monoclinic hafnium(IV) oxide, La_{Hf}–Nb_{Hf}, charge +2, spin 1, about C1 symmetry, nucleus: Hf with 7 O at 2.00 to 2.42 Å, 7.44 Å from the atom with the most spin by HSE06 (remark: the isotropic part lacks core polarization) → smallest-magnitude principal value of the ¹⁷⁷Hf hyperfine tensor -11.5 MHz, principal component of A(¹⁷⁷Hf) with the second-largest magnitude -12.6 MHz, hafnium-177 hyperfine interaction tensor eigenvalue farthest from zero -13.6 MHz
hafnium zirconate (HfZrO4) (Pc), N_{O}–Si_{Hf}, polar orthorhombic phase, Hf and Zr in alternate (001) planes, charge 0, spin 1/2, on the O site with 2 Hf and 1 Zr at a mean 2.11 Å, about C1 symmetry, nucleus: Hf with 6 O at 2.10 to 2.22 Å and 1 N at 2.25 Å, 2.25 Å from the atom with the most spin by HSE06 (remark: this charge is never the stable one; the isotropic part lacks core polarization) → smallest-magnitude principal value of the ¹⁷⁷Hf hyperfine tensor -19.9 MHz, principal component of A(¹⁷⁷Hf) with the second-largest magnitude -20.7 MHz, hafnium-177 hyperfine interaction tensor eigenvalue farthest from zero -22.4 MHz
bixbyite diindium trioxide (Ia-3), Hf_{In}–V_{In}, charge -1, spin 1/2, on the In site with 6 O at a mean 2.18 Å and the In site with 6 O at a mean 2.19 Å, about C1 symmetry, nucleus: Hf with 6 O at 1.97 to 2.24 Å, part of the defect, 5.39 Å from the atom with the most spin by HSE06 (remark: this charge is never the stable one; the isotropic part lacks core polarization) → smallest-magnitude principal value of the ¹⁷⁷Hf hyperfine tensor 0.01 MHz, principal component of A(¹⁷⁷Hf) with the second-largest magnitude -0.04 MHz, hafnium-177 hyperfine interaction tensor eigenvalue farthest from zero -0.05 MHz
θ-aluminum(III) oxide, Hf_{Al}–H_{i}, charge -1, spin 1/2, on the Al site with 6 O at a mean 1.93 Å, about Cs symmetry, nucleus: Hf with 1 H at 1.96 Å and 6 O at 2.03 to 2.30 Å, part of the defect and with the most spin by HSE06 (remark: hardly checked against measurements for such a metal; the orbital term is left out, and may be large; the isotropic part lacks core polarization) → smallest-magnitude principal value of the ¹⁷⁷Hf hyperfine tensor 69.2 MHz, principal component of A(¹⁷⁷Hf) with the second-largest magnitude 95.6 MHz, hafnium-177 hyperfine interaction tensor eigenvalue farthest from zero 118 MHz